Compound; Space group; Case; Theory; Surface energy per unit area [J m-2]
Pd2GaAs; Pmn21; (001) surface; r²SCAN; 1.05
Li6 N1 Sb1; No. 67; (311) slab; r²SCAN+rVV10; 0.53
low-cristobalite aluminum orthophosphate; No. 20; (110) slab; r²SCAN; 0.93
CoBr₂ (cobalt dibromide); No. 58; (011) slab; r²SCAN+rVV10; 0.28
In3 S16 Sc2 Ti6; No. 160; (112̄6) slab; r²SCAN; 0.49
D019 Fe₃Sn; -; (112̄0) slab; r²SCAN; 1.44
ordered Sn₀.₅Ge₀.₅; No. 12; (100) slab; r²SCAN; 0.80
Ga1 Mn1 Si1; No. 62; (013) slab, spin-restricted; r²SCAN; 1.99